Computed values

Mn1 O8 P2 Sr1 Zn1 [P-1, #2] by r2SCAN+U → volume per atom 12.2 Å^3/atom
Pb2 Rb2 Se6 U1 [C2/m, #12] by HSE → theoretical minimum direct band gap 1.81 eV, theoretical band gap in the presence of spin-orbit coupling 1.47 eV, theoretical minimum direct band gap with spin-orbit coupling 1.53 eV
Fe1 O6 Ra1 Te1 [P312, #149] by r2SCAN+U → minimum Te–O interatomic distance 1.93 Å, minimum Fe–O interatomic distance 1.96 Å, minimum Ra–O interatomic distance 2.77 Å
Ni2 P1 Si1 [Pbca, #61] by r²SCAN → mean Bader charge on nickel atoms -0.12 e, mean Bader charge on silicon atoms 0.55 e, mean Bader charge on phosphorus atoms -0.32 e
Ba1 Ge1 Mg1 S4 [Fdd2, #43] by r2SCAN+rVV10 → shear modulus 18.4 GPa, Young's modulus 47.6 GPa, Poisson's ratio σ 0.29, crystal density 3.32 g/cc, bulk modulus B 37.8 GPa, elastic anisotropy index Aᵁ 0.34
Ce1 Cs3 Te6 Y2 [C2/m, #12] by r2SCAN+rVV10 → theoretical electronic band gap 0.98 eV
Ga1 I3 La3 [I4_132, #214] by r2SCAN+rVV10 → interband part of Im ε(ω) at a photon energy of 0.5 eV 19, interband part of Im ε(ω) at a photon energy of 0.75 eV 9.9, interband part of Im ε(ω) at a photon energy of 1 eV 6.9, interband part of Im ε(ω) at a photon energy of 1.25 eV 6.9, interband part of Im ε(ω) at a photon energy of 1.5 eV 4.8, interband part of Im ε(ω) at a photon energy of 2 eV 6.6
VMo4Al [C2/m] by r²SCAN → interband part of Im ε(ω) at a photon energy of 0.5 eV 87, interband part of Im ε(ω) at a photon energy of 0.75 eV 57, interband part of Im ε(ω) at a photon energy of 1 eV 51, interband part of Im ε(ω) at a photon energy of 1.25 eV 45, interband part of Im ε(ω) at a photon energy of 1.5 eV 38, interband part of Im ε(ω) at a photon energy of 2 eV 32
Ru5 Ti6 W1 [Immm, #71] by r²SCAN → CIELAB lightness L* 83, a* (CIELAB colour) -1, b* coordinate in CIELAB colour space 2, CIE 1976 a,b chroma 2
Co4 Mg1 Sc1 [F-43m, #216] by r²SCAN → theoretical electronic band gap 0.00 eV
Cu1 Nb2 Rh1 [P4/mmm, #123] by r²SCAN → unscreened plasma frequency 6.24 eV, √⟨v_F²⟩ 5.71 ×10⁵ m/s, product of electrical resistivity ρ and carrier mean free path λ 7.71 ×10⁻¹⁶ Ω m², min. plasma freq. 6.16 eV, maximum plasma frequency 6.39 eV, resistivity scaling figure of merit ρλ for the best axis 7.70 ×10⁻¹⁶ Ω m²
Au2 Ba1 In1 Zn1 [I-4m2, #119] by r²SCAN → reflectance at a wavelength of 450 nm 58 %, reflectance at a wavelength of 550 nm 67 %, reflectance at a wavelength of 633 nm 64 %, reflectance at a wavelength of 650 nm 63 %
RbK2Gd(PO4)2 [P-3m1] by r²SCAN → E_above_hull 11 meV atom⁻¹, cohesive energy 5.35 eV atom⁻¹, crystal density 3.89 g/cc
Ba1 Ni1 Pa1 S3 [Cmcm, #63] by r²SCAN → enthalpy of formation -1.80 eV atom⁻¹
Cl6 K1 Ni1 Ru1 [P312, #149] by r2SCAN+U+rVV10 shifted to the HSE06 gap → RI at 589 nm (polarization ⊥ c) 2.02, c-axis refractive index at 589 nm 1.87
Ag2 Ba1 Sn2 [I4/mmm, #139] by r²SCAN → elastic constant C11 69.1 GPa, elastic constant C12 34.2 GPa, elastic constant C13 47.9 GPa, elastic constant C33 70.4 GPa, elastic constant C44 21.4 GPa, elastic constant C66 17.6 GPa
Sc3Zr2 [C2/c] by r²SCAN → unscreened plasma frequency 2.16 eV, √⟨v_F²⟩ 1.74 ×10⁵ m/s, product of electrical resistivity ρ and carrier mean free path λ 20.6 ×10⁻¹⁶ Ω m², min. plasma freq. 2.00 eV, maximum plasma frequency 2.36 eV, resistivity scaling figure of merit ρλ for the best axis 18.1 ×10⁻¹⁶ Ω m²
Sr2TbPaO6 [P21/c] by r²SCAN → conduction-band effective mass at 12° from [10−1] 18 m0
As1 Cr1 S1 [P2_13, #198] by r²SCAN → net spin moment 1.00 Bohr magnetons per atom
SrB2Se4 [Cc] by r²SCAN → elastic constant C46 -1.6 GPa
C12H8CuI2N2O4 [P2_1/c, #14] by r2SCAN+rVV10 → absolute value of the nuclear quadrupole coupling constant of copper 24.3 MHz, highest Cu NQR frequency 12.5 MHz, principal EFG component Vzz at the I site 134 ×10²¹ V/m², asymmetry parameter of the electric field gradient at I 0.02, absolute value of the nuclear quadrupole coupling constant of iodine 2235 MHz, highest I NQR frequency 670 MHz
F6 Mn1 Sr2 [P4_2/mnm, #136] by r2SCAN+U → mean combined spin moment of each Mn atom and the polarization it induces 5 μB
Cr1 Na3 Np2 S6 [C2/m, #12] by r²SCAN → number of electrons in occupied 3d states per Cr atom 4.6, chromium 3d band centre (filled states only, valence band top at zero) -3.01 eV, number of electrons in occupied 6d states per Np atom 2.0, number of electrons in occupied 5f states per Np atom 4.2, neptunium 5f band centre (filled states only, valence band top at zero) -0.70 eV, number of electrons in occupied 3p states per S atom 4.8
La2Fe2Ga [Immm] by r²SCAN → Fe–Fe nearest-neighbor distance 2.58 Å, minimum Fe–Ga interatomic distance 2.58 Å, minimum La–Fe interatomic distance 3.11 Å